| Crystal | Symmetry | Method | Result |
|---|---|---|---|
| TiNiZn2 | I4/mmm | r²SCAN | volume 13.4 Å³ per atom |
| CeCaNaF6 | P3 | r2SCAN+U | field gradient Vzz (Na) 1.34 ×10²¹ V/m²; field gradient's asymmetry (Na) 0.00; quadrupole coupling size (Na) 3.37 MHz; highest NQR line (Na) 1.69 MHz; field gradient Vzz (Ca) -0.33 ×10²¹ V/m²; field gradient's asymmetry (Ca) 0.00 |
| GaPtCa2O6 | P2_1/c | r²SCAN | interband ε2 (3 eV) 2.3; interband ε2 (5 eV) 4.9 |
| Sr2IrIn3 | P63/mmc | r²SCAN | absorption of a small sphere in water (400 to 700 nm) 17 μm²/μm³; absorption of a small sphere in water (700 to 1350 nm) 5.9 μm²/μm³ |
| MnY2N3 | Immm | r²SCAN | electrons per atom (filled shells, Y 4d) 1.5; band centre from the valence band top (filled shells, Y 4d) -2.63 eV; electrons per atom (filled shells, Mn 3d) 5.2; band centre from the valence band top (filled shells, Mn 3d) -3.24 eV; electrons per atom (filled shells, N 2p) 4.2; band centre from the valence band top (filled shells, N 2p) -2.62 eV |
| Fe2(NH3)10OCl4·8NH3 | P-1 | r2SCAN+U+rVV10 | field gradient Vzz (Fe) -7.87 ×10²¹ V/m²; field gradient's asymmetry (Fe) 0.27; field gradient Vzz (O) 3.36 ×10²¹ V/m²; field gradient's asymmetry (O) 0.26; quadrupole coupling size (O) 2.08 MHz; highest NQR line (O) 0.617 MHz |
| LaYP2O8 | P-3m1 | r²SCAN | elastic constant (C11) 182 GPa; elastic constant (C12) 91.2 GPa; elastic constant (C13) 68.0 GPa; elastic constant (C33) 179 GPa; elastic constant (C44) 52.4 GPa; elastic constant (C14) 30.6 GPa |
| LaPtAlGe2 | I4mm | r²SCAN | mean Bader charge (La) 1.59 e; mean Bader charge (Pt) -1.74 e; mean Bader charge (Al) 1.44 e; mean Bader charge (Ge) -0.64 e |
| IrTi4S8 | C2/m | r²SCAN | interband ε2 (0.5 eV) 37; interband ε2 (0.75 eV) 27; interband ε2 (1 eV) 11; interband ε2 (1.25 eV) 8.6; interband ε2 (1.5 eV) 13; interband ε2 (2 eV) 9.4 |
| Cu3Pd12Nb | P4/mmm | r²SCAN | mean Bader charge (Nb) 1.57 e; mean Bader charge (Pd) -0.20 e; mean Bader charge (Cu) 0.29 e |
| ordered Ba1.5Ca0.5Ge | Ibam | HSE | calculated band gap 0.33 eV |
| Sn3Cu4MgSr2 | P-4m2 | r²SCAN | plasma frequency 4.52 eV; rms Fermi velocity 6.32 ×10⁵ m/s; resistivity times mean free path 16.7 ×10⁻¹⁶ Ω m²; lowest plasma frequency 4.20 eV; highest plasma frequency 4.67 eV; resistivity times mean free path along best axis 15.7 ×10⁻¹⁶ Ω m² |